Simulation summary

α-cristobalite SiO₂(101) with a single-silanol density of 4.9 nm⁻², band of the bend of OH bonded to Si (mixed with the Si-O stretch of OH bonded to Si; motion of the slab's own bonds; the highest in wavenumber of 3 such; one mode per cell) at the reacting site after the step Ta-O-H* + HfCl4 → Ta-O-HfCl3* + HCl (earlier: TaCl5 binds at O-H and loses Cl as HCl, then H2O replaces the grafted group's Cl with OH, releasing HCl (four times)), 1.6 nm² cell; r²SCAN+rVV10 (remark: such values missed their lab check in r2SCAN+rVV10; the product may have lower forms); vibrational frequency in the harmonic approximation 1014 cm⁻¹
otherwise hydrogen-covered silicon (110) face, band of the antisymmetric Si-Cl stretch of Cl bonded to Si (one mode per cell) at the reacting site after the step SiHCl3(g) → SiHCl2* + Cl* (at two bonded surface atoms (bare Ge and bare Ge)), 1.3 nm² cell; r²SCAN+rVV10 (remark: the product may have lower forms); vibrational frequency in the harmonic approximation 567 cm⁻¹; harmonic frequency ω of the deuterated analog (D for H) 551 cm⁻¹
amorphous HfO2 with 6.7 OH per nm², band of the antisymmetric Hf-O stretch of OH bonded to two Hf (mixed with the bend of OH bonded to two Hf; symmetric Hf-O stretch of OH bonded to two Hf; 2 modes per cell) at the reacting site after the step O-H* + O-HfCl3* → (O)2HfCl2* + HCl (earlier: HfCl4 binds at O-H and loses Cl as HCl), 1.2 nm² cell; rev-vdW-DF2 (remark: such values missed their lab check in r2SCAN+rVV10; one small patch, and a learned potential made the glass; the product may have lower forms; less sure, as it couples to atoms that were held); ω_harm (intensity-weighted mean) 507 cm⁻¹
GaN(10-10) fully covered with Ga–NH₂ and N–H groups (one adsorbate per top-layer Ga or N), loss peak (mostly the N-H stretch of weakly hydrogen-bonded NH bonded to three Ga) in the infrared difference spectrum (after less before, reacting groups only, field normal to the surface, 20 cm-1 line width) of the step N-H* + SiMe3(NMe2) → N-SiMe3* + HNMe2, 1.0 nm² cell; r²SCAN+rVV10 (remark: the product may have lower forms); vibrational frequency in the harmonic approximation 3329 cm⁻¹
β-Si3N4(0001) with 6.0 NH2 and 6.0 NH per nm², band of the twist of NH2 bonded to Ru and Si (mixed with the wag of NH2 bonded to Ru and Si; one mode per cell) at the reacting site after the step Ru(chd)(CO)3 → Ru(chd)(CO)2* + CO (chd = 1,3-cyclohexadiene), 1.5 nm² cell; PBEsol (remark: such values missed their lab check in r2SCAN+rVV10; the product may have lower forms); vibrational frequency in the harmonic approximation 1010 cm⁻¹
bare Ru(0001), band of the C-H stretch of CH3 bonded to N (the highest in wavenumber of 7 such; 2 modes per cell) at the reacting site after the step Ta(NMe2)5 → Ta(NMe2)4* + NMe2*, 1.0 nm² cell; r²SCAN+rVV10 (remark: such values missed their lab check in r2SCAN+rVV10; the product may have lower forms); ω_harm (intensity-weighted mean) 3176 cm⁻¹; anharmonic wavenumber estimated from a Morse potential 3044 cm⁻¹; harmonic frequency ω of the deuterated analog (D for H) 2340 cm⁻¹
pristine Mo(110), band of the scissor of NH2 bonded to Mo and N (one mode per cell) at the reacting site after the step N2H4 → NHNH2* + H* (N2H4 dissociates at a bond to H), 1.1 nm² cell; PBEsol (remark: such values missed their lab check in r2SCAN+rVV10; the product may have lower forms); vibrational frequency in the harmonic approximation 1519 cm⁻¹
hexagonal La₂O₃, hydrogen interstitial (Hᵢ), charge -1, D3d symmetry, local vibrational mode: the highest of 3, 2-fold degenerate; PBEsol at r²SCAN's lattice; harmonic vibrational frequency (70-site supercell, single k-point) 958 cm⁻¹
4H-SiC, substitutional titanium on the silicon site paired with a nitrogen interstitial (Ti_Si–Nᵢ), 4H polytype, charge +2, Cs symmetry, local vibrational mode: the only one, mainly a stretch of C-N; r2SCAN; vibrational frequency in the harmonic approximation 1556 cm⁻¹; ν̃_harm (¹⁴N → ¹⁵N at the defect's N) 1532 cm⁻¹; harmonic wavenumber for ¹²C → ¹³C isotopic substitution at a site 1.26 Å from the N atom of the defect 1523 cm⁻¹